First-principles data

1. wurtzite aluminum nitride, C atom occupying an Al lattice site (C_Al), charge -2, spin 1/2, about Cs symmetry, nucleus: Al with 4 N at 1.83 to 1.91 Å, 4.39 Å from the atom with the most spin: HSE06 (remark: this charge is never the stable one) ²⁷Al nuclear quadrupole coupling constant (NQCC) 3.43 MHz, EFG asymmetry parameter η 0.59, Voronoi spin population of the atom 0.003 electrons, s-orbital spin population in the atom's PAW sphere 0.001 electrons, p-projected spin magnetization within the atom's PAW sphere 0.001 electrons
2. alpha-aluminium oxide, Ge atom occupying an Al lattice site paired with an Al vacancy defect (Ge_Al–Vac_Al), charge +1, spin 3/2, about C3 symmetry, nucleus: Al with 6 O at 1.79 to 2.04 Å, 1.94 Å from the atom with the most spin, mean of 3 alike: DD-PBE0 on HSE06 geometries (remark: a state with opposed spins is lower; the ground state is unsure; the sign means little, as η is near 1) ²⁷Al nuclear quadrupole coupling constant (NQCC) 3.01 MHz